{"compound": "dried amorphous SiO2, with strained, exposed Si and 1.4 free OH per nm²", "system": "full inhibitor layer of (dimethylamino)trimethylsilane (bound by SiMe3(NMe2) → SiC3H9* + C2H6N*, opening a bond of the surface), 1.45 nm² cell, 0.7 molecules per nm²", "method": "r2SCAN+rVV10", "remark": "one more molecule would fit; one patch of a glass that a learned potential made; the slab has a lower form", "mean length of the Si-O bonds to the surface [Å]": 1.65, "mean Bader charge of a molecule's largest adsorbed fragment [e]": 0.88, "change in the cell's dipole moment from the uninhibited surface (positive if its positive end points outward) [e Å]": 0.46}